DFT results

[ωB97M-V//r²SCAN+rVV10 with a CCSD(T) cluster correction] α-cristobalite SiO2(101) with 4.9 single silanols per nm², reaction O-MoOCl3* + H2O → O-MoOCl2(OH)* + HCl (co-reactant's ligand exchange; following O-H* + MoOCl4 → O-MoOCl3* + HCl; the grafted Mo is bonded to one O of the surface), 1.63 nm² cell (remark: r2SCAN+rVV10 missed its lab check on barriers): transition-state energy relative to the adsorbed state = 0.87 eV, apparent activation energy (TS relative to the separated reactants) = -0.03 eV, reverse barrier from the adsorbed products = 0.10 eV, overall kinetic barrier for reaction and desorption (largest cumulative climb between any state and a later one) = 1.22 eV
[rev-vdW-DF2//r²SCAN+rVV10] H-covered Si(001)-2×1, calculated in a cell of four dimers, reaction H* + H* → H2(g) (recombinative desorption) at neighbouring atoms of two dimers in one row (Si-H and Si-H), in-plane supercell area 1.18 nm² (remark: r2SCAN+rVV10 missed its lab check on barriers): E_a = 2.09 eV, reverse barrier from the adsorbed products = -0.08 eV, overall kinetic barrier for reaction and desorption (largest cumulative climb between any state and a later one) = 2.25 eV